First-principles data

a single Al adatom on Cu(110)
functional: r2SCAN+rVV10
energy change when the adatom swaps with a surface atom: -0.195 eV